DFT results

rhombohedral Bi2AlIn in R3m, +1.6% biaxial strain in the (0001) plane, other dimensions held by PBEsol → nearest-neighbor distance averaged over all atoms 2.811 angstrom, minimum first-shell distance around In 2.895 angstrom, d_max from In to its first coordination shell 2.920 angstrom
FeCoPtNi in Pmmm, +5.4% shear strain between [001] and [010] by PBEsol → nearest-neighbor distance averaged over all atoms 2.509 angstrom, minimum first-shell distance around Ni 2.509 angstrom, d_max from Ni to its first coordination shell 2.648 angstrom
Ge5C3 in P-43m, on the lattice of Si5C3 by PBEsol → nearest-neighbor distance averaged over all atoms 1.989 angstrom, average distance from the Ge site to its 4 nearest neighbors 2.050 angstrom
rhombohedral antimony tritelluride in R-3m, +2% biaxial strain in the (0001) plane, other dimensions held by PBE+D3(BJ) → nearest-neighbor distance averaged over all atoms 3.062 angstrom, minimum first-shell distance around Te 3.032 angstrom, d_max from Te to its first coordination shell 3.181 angstrom
B2 RhAl in Pm-3m, on the lattice of MnRh by PBE → nearest-neighbor distance averaged over all atoms 2.627 angstrom, average distance from the Al site to its 8 nearest neighbors 2.627 angstrom
trigonal Zn2CdMg3Se6 in P3m1, +3.38% shear strain between [1-100] and [0001] by PBE → nearest-neighbor distance averaged over all atoms 2.545 angstrom, minimum first-shell distance around Se 2.483 angstrom, d_max from Se to its first coordination shell 2.671 angstrom
AuAgZn2 in Fm-3m, on the lattice of AuCuZn2 by PBE → nearest-neighbor distance averaged over all atoms 2.676 angstrom, average distance from the Ag site to its 8 nearest neighbors 2.676 angstrom
trigonal AlIn2SbAs2 in P3m1, +1.6% biaxial strain in the (0001) plane, other dimensions held by PBEsol → nearest-neighbor distance averaged over all atoms 2.606 angstrom, minimum first-shell distance around As 2.467 angstrom, d_max from As to its first coordination shell 2.671 angstrom
orthorhombic SnSi2CGe2 in Imm2, +2.4% biaxial strain in the (010) plane, other dimensions held by PBE → nearest-neighbor distance averaged over all atoms 2.161 angstrom, minimum first-shell distance around C 1.905 angstrom, d_max from C to its first coordination shell 1.905 angstrom
monoclinic Cd2Ba3As4 in C2/m, -3.6% uniaxial strain along [010], other dimensions held by PBE → nearest-neighbor distance averaged over all atoms 2.891 angstrom, minimum first-shell distance around Cd 2.728 angstrom, d_max from Cd to its first coordination shell 2.851 angstrom
orthorhombic MoWO6 in Cmm2 by PBE (remark: doubtful) → nearest-neighbor distance averaged over all atoms 1.784 angstrom
trigonal Ni2Si3 in P-3m1, on the lattice of Pt2Si3 by PBE → nearest-neighbor distance averaged over all atoms 2.480 angstrom, average distance from the Ni site to its 7 nearest neighbors 2.539 angstrom
cubic Ti3Sb in Pm-3n, -2.4% uniaxial strain along [001], other dimensions held by PBE → nearest-neighbor distance averaged over all atoms 2.644 angstrom, minimum first-shell distance around Sb 2.867 angstrom, d_max from Sb to its first coordination shell 2.910 angstrom
Ti3Ni3Al2 in Pm, +2% uniaxial strain along [001], other dimensions held by PBEsol → nearest-neighbor distance averaged over all atoms 2.503 angstrom, minimum first-shell distance around Ti 2.484 angstrom, d_max from Ti to its first coordination shell 3.131 angstrom
MoSnNb2S8, ultrathin sheet, +3.2% uniaxial strain along a shortest lattice vector, other dimensions held by PBE → nearest-neighbor distance averaged over all atoms 2.471 angstrom, geometric thickness (center to center of the outermost atoms) 3.156 angstrom, minimum first-shell distance around Mo 2.421 angstrom, d_max from Mo to its first coordination shell 2.493 angstrom
trigonal Sn2SSe in P3m1, on the lattice of Pb2SSe by PBEsol → nearest-neighbor distance averaged over all atoms 2.809 angstrom, average distance from the Sn site to its 6 nearest neighbors 3.037 angstrom
hexagonal Ga2Ag3Au3 in P-6m2, on the lattice of Au3Ag3Sn2 by PBEsol → nearest-neighbor distance averaged over all atoms 2.935 angstrom, average distance from the Ga site to its 12 nearest neighbors 2.959 angstrom
Ge7Si in P3m1, -2.25% uniaxial strain along [11-20], other dimensions held by PBEsol → nearest-neighbor distance averaged over all atoms 2.418 angstrom, minimum first-shell distance around Ge 2.404 angstrom, d_max from Ge to its first coordination shell 2.462 angstrom
zincblende gallium(III) nitride in F-43m, on the lattice of AlN by PBEsol → nearest-neighbor distance averaged over all atoms 1.896 angstrom, average distance from the Ga site to its 4 nearest neighbors 1.896 angstrom
CuAu-ordered GaAlAs2, +1% uniaxial strain along [100], other dimensions held by LDA → nearest-neighbor distance averaged over all atoms 2.435 angstrom, minimum first-shell distance around As 2.435 angstrom, d_max from As to its first coordination shell 2.442 angstrom
orthorhombic Mo3C2 in Pnma, on the lattice of Cr3C2 by PBE → nearest-neighbor distance averaged over all atoms 2.037 angstrom, average distance from the Mo site to the atoms in its nearest-neighbour shell 2.051 angstrom
zincblende SnGe, +1% uniaxial strain along [111], other dimensions held by PBE → nearest-neighbor distance averaged over all atoms 2.698 angstrom, minimum first-shell distance around Sn 2.698 angstrom, d_max from Sn to its first coordination shell 2.706 angstrom
TaNb6C7 in P-6m2, on the lattice of TaNb6N7 by PBE → nearest-neighbor distance averaged over all atoms 2.235 angstrom, average distance from the C site to its 6 nearest neighbors 2.236 angstrom
rhombohedral GaTlZnO4 in R3m, on the lattice of ZnTlAlO4 by PBE → nearest-neighbor distance averaged over all atoms 1.999 angstrom, average distance from the Ga site to its 5 nearest neighbors 1.947 angstrom
hexagonal SbTaBi2Br2 in P-6m2, on the lattice of SbTaBi2Cl2 by PBE+D3(BJ) → nearest-neighbor distance averaged over all atoms 2.998 angstrom, average distance from the Br site to its 3 nearest neighbors 2.979 angstrom
monoclinic Cd4CaBaSb4 in P2/m, +4.5% uniaxial strain along [010], other dimensions held by PBE → nearest-neighbor distance averaged over all atoms 3.035 angstrom, minimum first-shell distance around Ca 3.383 angstrom, d_max from Ca to its first coordination shell 3.428 angstrom
hexagonal MoWSe4 in P-6m2, +2% biaxial strain in the (0001) plane, other dimensions held by PBE+D3(BJ) → nearest-neighbor distance averaged over all atoms 2.546 angstrom, minimum first-shell distance around Mo 2.542 angstrom, d_max from Mo to its first coordination shell 2.542 angstrom
GaInSe2, ultrathin sheet, +2% biaxial strain in its plane by PBEsol → nearest-neighbor distance averaged over all atoms 2.571 angstrom, geometric thickness (center to center of the outermost atoms) 5.019 angstrom, minimum first-shell distance around In 2.605 angstrom, d_max from In to its first coordination shell 2.624 angstrom
monoclinic Hf3ZrSi4 in Pm, on the lattice of ZrTi3Si4 by r²SCAN → nearest-neighbor distance averaged over all atoms 2.501 angstrom, average distance from the Hf site to its 7 nearest neighbors 2.667 angstrom
Ga2TeSe, ultrathin sheet, -1% uniaxial strain along a shortest lattice vector by PBE → nearest-neighbor distance averaged over all atoms 2.533 angstrom, geometric thickness (center to center of the outermost atoms) 4.925 angstrom, minimum first-shell distance around Se 2.540 angstrom, d_max from Se to its first coordination shell 2.551 angstrom, in-plane transverse strain 0.204 %
monoclinic Zn5S3Se2 in Cm, +3% uniaxial strain along [001], other dimensions held by r²SCAN → nearest-neighbor distance averaged over all atoms 2.380 angstrom, minimum first-shell distance around S 2.355 angstrom, d_max from S to its first coordination shell 2.390 angstrom
L12 Ni3Fe in Pm-3m, +2% biaxial strain in the (001) plane, other dimensions held by PBE → nearest-neighbor distance averaged over all atoms 2.531 angstrom, minimum first-shell distance around Ni 2.531 angstrom, d_max from Ni to its first coordination shell 2.556 angstrom